Simulation summary

1. InGaZnO4 (amorphous, low density, 5.53 g/cm³), O atom (bonded to 1 Ga and 2 Zn; 3.20 Å from the defect) at an O vacancy holding one H (charge -1; as H on metal; the missing O was bonded to 1 Ga and 2 Zn; nearest metals Zn at 1.8 Å, Zn at 2.5 Å, Ga at 2.7 Å, Zn at 3.4 Å and Ga at 3.8 Å): LAK on r²SCAN geometries (remark: such values missed their lab check; a learned potential made the glass; metals trap two of the electrons, and in HSE06 such forms are almost never as stable as charge +1) C_Q(¹⁷O) 4.96 MHz
2. amorphous In-Zn-O with In:Zn = 1:3, O atom (bonded to 4 Zn at 1.91 to 2.05 Å), quenched sample no. 4, free of defects: LAK on r²SCAN geometries (remark: such values missed their lab check; a learned potential made the glass; the sign means little, as η is near 1) C_Q(¹⁷O) 2.56 MHz
3. amorphous indium gallium zinc oxide with an atomic ratio of In:Ga:Zn = 2:1:2, O atom (bonded to 2 In and 1 Zn; 2.67 Å from the defect) at an O vacancy (charge +2; the missing O was bonded to 1 In, 1 Ga and 1 Zn; nearest metals Zn at 2.3 Å, Ga at 2.7 Å, In at 3.0 Å, In at 3.1 Å and Ga at 3.4 Å): LAK on r²SCAN geometries (remark: such values missed their lab check; a learned potential made the glass) C_Q(¹⁷O) 5.07 MHz
4. amorphous indium gallium zinc oxide with an atomic ratio of In:Ga:Zn = 2:1:3, O atom (bonded to 1 In and 2 Zn; 2.94 Å from the defect) at interstitial H (charge -1; as H on metal; nearest metals Ga at 1.7 Å, Zn at 2.0 Å, Zn at 2.4 Å, Zn at 2.8 Å and Zn at 3.2 Å): r²SCAN (remark: such values missed their lab check; a learned potential made the glass; usually not the lowest form at this charge) C_Q(¹⁷O) 4.49 MHz, EFG tensor asymmetry 0.25
5. amorphous In-Ga-Zn oxide (In:Ga:Zn = 3:1:2), O atom (bonded to 1 In, 1 Ga and 1 Zn; 3.92 Å from the defect) at an O vacancy holding one H (charge -1; as H on metal; the missing O was bonded to 3 In; nearest metals In at 1.5 Å, In at 2.2 Å, Ga at 2.5 Å, In at 2.7 Å and In at 3.5 Å): r²SCAN (remark: such values missed their lab check; a learned potential made the glass; it may ionize in a larger cell; metals trap two of the electrons, and in HSE06 such forms are almost never as stable as charge +1; includes a lasting rearrangement of the glass) C_Q(¹⁷O) 5.21 MHz, EFG tensor asymmetry 0.66
6. amorphous In-Ga-Zn oxide (In:Ga:Zn = 5:1:6), O atom (bonded to 1 In, 1 Ga and 2 Zn; 3.58 Å from the defect) at an O vacancy holding one H (charge +1; as H on metal; the missing O was bonded to 2 In and 2 Zn; nearest metals Zn at 1.9 Å, In at 2.0 Å, In at 2.2 Å, Zn at 2.4 Å and Zn at 3.0 Å): HSE06 on r²SCAN geometries (remark: such values missed their lab check; a learned potential made the glass) C_Q(¹⁷O) -2.26 MHz
7. amorphous indium gallium zinc oxide with an atomic ratio of In:Ga:Zn = 1:3:6, O atom (bonded to 2 In, 1 Ga and 1 Zn; 2.98 Å from the defect) at an O vacancy (charge 0; the missing O was bonded to 1 In, 2 Ga and 1 Zn; nearest metals Ga at 1.6 Å, Ga at 1.7 Å, Zn at 1.8 Å, In at 2.8 Å and Ga at 3.2 Å): r²SCAN (remark: such values missed their lab check; a learned potential made the glass) C_Q(¹⁷O) -2.62 MHz, EFG tensor asymmetry 0.64
8. amorphous indium gallium zinc oxide with an atomic ratio of In:Ga:Zn = 4:2:3, O atom (bonded to 2 In, 1 Ga and 1 Zn; 2.78 Å from the defect) at interstitial H (charge -1; as a hydroxyl; nearest metals Zn at 2.5 Å, In at 2.7 Å, In at 2.7 Å, In at 2.9 Å and Ga at 3.1 Å): HSE06 on r²SCAN geometries (remark: such values missed their lab check; a learned potential made the glass; it may ionize in a larger cell; metals trap two of the electrons, and in HSE06 such forms are almost never as stable as charge +1) C_Q(¹⁷O) -3.10 MHz
9. amorphous Ga-Zn oxide (Ga:Zn = 1:1), O atom (bonded to 1 Ga and 3 Zn at 1.83 to 2.40 Å), defect-free, quenched sample 1: r²SCAN (remark: such values missed their lab check; a learned potential made the glass) C_Q(¹⁷O) 3.78 MHz, EFG tensor asymmetry 0.81
10. amorphous In-Zn-O with In:Zn = 1:1, O atom (bonded to 4 In; 3.07 Å from the defect) at interstitial H (charge -1; as a hydroxyl; nearest metals In at 2.3 Å, In at 2.7 Å, Zn at 2.8 Å, In at 2.8 Å and Zn at 3.0 Å): LAK on r²SCAN geometries (remark: such values missed their lab check; a learned potential made the glass; it may ionize in a larger cell; metals trap two of the electrons, and in HSE06 such forms are almost never as stable as charge +1; includes a lasting rearrangement of the glass) C_Q(¹⁷O) -1.95 MHz
11. amorphous In-Ga-O with In:Ga = 3:1, O atom (bonded to 4 In; 2.85 Å from the defect) at an O vacancy holding one H (charge -1; as H on metal; the missing O was bonded to 3 In and 1 Ga; nearest metals In at 2.0 Å, Ga at 2.1 Å, In at 2.5 Å, In at 3.3 Å and In at 3.6 Å): LAK on r²SCAN geometries (remark: such values missed their lab check; a learned potential made the glass; it may ionize in a larger cell; metals trap two of the electrons, and in HSE06 such forms are almost never as stable as charge +1; includes a lasting rearrangement of the glass) C_Q(¹⁷O) -1.95 MHz
12. amorphous Ga-Zn-O with Ga:Zn = 2:1, O atom (bonded to 1 Ga and 2 Zn at 1.81 to 1.94 Å), quenched sample no. 2, free of defects: r²SCAN with semicore states (remark: such values missed their lab check; a learned potential made the glass) C_Q(¹⁷O) -3.94 MHz
13. amorphous indium gallium zinc oxide with an atomic ratio of In:Ga:Zn = 5:1:3, O atom (bonded to 2 In and 1 Ga; 3.41 Å from the defect) at interstitial H (charge +1; as a hydroxyl; nearest metals Zn at 2.2 Å, Ga at 2.4 Å, In at 2.5 Å, In at 2.8 Å and In at 2.9 Å): r²SCAN (remark: such values missed their lab check; a learned potential made the glass) C_Q(¹⁷O) 4.82 MHz, EFG tensor asymmetry 0.19
14. amorphous indium gallium zinc oxide with an atomic ratio of In:Ga:Zn = 4:1:1, O atom (bonded to 3 In; 3.80 Å from the defect) at an O vacancy holding two H (charge +2; as one H on metal and a hydroxyl; the missing O was bonded to 4 In; nearest metals In at 2.1 Å, In at 2.2 Å, In at 2.3 Å, In at 2.7 Å and In at 3.6 Å): r²SCAN (remark: such values missed their lab check; a learned potential made the glass; includes a lasting rearrangement of the glass) C_Q(¹⁷O) 5.62 MHz, EFG tensor asymmetry 0.26
15. amorphous indium gallium zinc oxide with an atomic ratio of In:Ga:Zn = 2:2:1, O atom (bonded to 3 In and 1 Ga; 3.37 Å from the defect) at interstitial H (charge -1; as H on metal; nearest metals Zn at 1.9 Å, In at 1.9 Å, In at 2.1 Å, In at 3.2 Å and In at 3.3 Å): r²SCAN (remark: such values missed their lab check; a learned potential made the glass; usually not the lowest form at this charge) C_Q(¹⁷O) 2.27 MHz, EFG tensor asymmetry 0.51
16. amorphous indium gallium zinc oxide with an atomic ratio of In:Ga:Zn = 1:4:1, O atom (bonded to 1 In and 2 Ga; 3.78 Å from the defect) at an O vacancy (charge 0; the missing O was bonded to 1 In and 2 Ga; nearest metals Ga at 1.6 Å, Ga at 1.7 Å, In at 2.0 Å, Ga at 3.0 Å and Ga at 3.3 Å): LAK on r²SCAN geometries (remark: such values missed their lab check; a learned potential made the glass) C_Q(¹⁷O) 4.88 MHz
17. In2O3 in the amorphous phase, O atom (bonded to 3 In; 3.18 Å from the defect) at an O vacancy (charge 0; the missing O was bonded to 4 In; nearest metals In at 1.6 Å, In at 1.8 Å, In at 2.4 Å, In at 2.5 Å and In at 3.7 Å): LAK on r²SCAN geometries (remark: such values missed their lab check; a learned potential made the glass) C_Q(¹⁷O) 3.10 MHz
18. amorphous In-Ga-Zn oxide (In:Ga:Zn = 3:2:1), O atom (bonded to 2 In, 1 Ga and 1 Zn at 2.03 to 2.24 Å), defect-free, quenched sample 2: r²SCAN (remark: such values missed their lab check; a learned potential made the glass) C_Q(¹⁷O) 3.01 MHz, EFG tensor asymmetry 0.47
19. amorphous In-Ga-Zn oxide (In:Ga:Zn = 10:1:1), O atom (bonded to 4 In; 3.34 Å from the defect) at interstitial H (charge -1; as H on metal; nearest metals In at 1.8 Å, In at 2.1 Å, In at 2.8 Å, In at 2.8 Å and In at 2.8 Å): LAK on r²SCAN geometries (remark: such values missed their lab check; a learned potential made the glass; usually not the lowest form at this charge) C_Q(¹⁷O) 0.99 MHz
20. amorphous In-Ga-Zn oxide (In:Ga:Zn = 2:3:1), O atom (bonded to 2 In and 2 Ga; to 1 In, 1 Ga and 1 Zn without the defect; 2.94 Å from the defect) at an O vacancy holding one H (charge -1; as H on metal; the missing O was bonded to 2 In, 1 Ga and 1 Zn; nearest metals In at 1.5 Å, In at 1.8 Å, In at 2.6 Å, In at 2.8 Å and Ga at 3.4 Å): HSE06 on r²SCAN geometries (remark: such values missed their lab check; a learned potential made the glass; metals trap two of the electrons, and in HSE06 such forms are almost never as stable as charge +1) C_Q(¹⁷O) 3.85 MHz
21. amorphous indium gallium zinc oxide with an atomic ratio of In:Ga:Zn = 3:1:1, O atom (neighbours In at 2.10 Å (which has 5 O), In at 2.12 Å (6 O), In at 2.12 Å (5 O); 2.23 Å from the defect) at an O vacancy (charge +2; the missing O was bonded to 3 In; nearest metals In at 2.2 Å, In at 2.2 Å, In at 2.7 Å, In at 3.4 Å and In at 3.6 Å): r²SCAN (remark: such values missed their lab check; a learned potential made the glass; includes a lasting rearrangement of the glass) C_Q(¹⁷O) 5.39 MHz, EFG tensor asymmetry 0.23
22. amorphous In-Zn-O with In:Zn = 1:5, O atom (bonded to 4 Zn; 2.97 Å from the defect) at an O vacancy holding one H (charge +1; as H on metal; the missing O was bonded to 4 Zn; nearest metals Zn at 1.8 Å, Zn at 1.8 Å, Zn at 2.4 Å, Zn at 2.9 Å and Zn at 3.1 Å): HSE06 on r²SCAN geometries (remark: such values missed their lab check; a learned potential made the glass; the sign means little, as η is near 1) C_Q(¹⁷O) -1.85 MHz
23. amorphous In-Ga-Zn oxide (In:Ga:Zn = 2:1:1), O atom (bonded to 1 In, 1 Ga and 1 Zn; 3.75 Å from the defect) at an O vacancy (charge +2; the missing O was bonded to 2 In and 2 Zn; nearest metals Zn at 1.8 Å, Zn at 2.1 Å, In at 2.3 Å, In at 2.7 Å and Ga at 3.3 Å): HSE06 on r²SCAN geometries (remark: such values missed their lab check; a learned potential made the glass; includes a lasting rearrangement of the glass) C_Q(¹⁷O) 5.60 MHz
24. Ga2O3 in the amorphous phase, O atom (bonded to 3 Ga; to 4 Ga without the defect; 1.72 Å from the defect) at an O vacancy (charge +2; the missing O was bonded to 3 Ga; nearest metals Ga at 2.1 Å, Ga at 2.1 Å, Ga at 2.3 Å, Ga at 2.7 Å and Ga at 3.1 Å): HSE06 on r²SCAN geometries (remark: such values missed their lab check; a learned potential made the glass) C_Q(¹⁷O) 5.70 MHz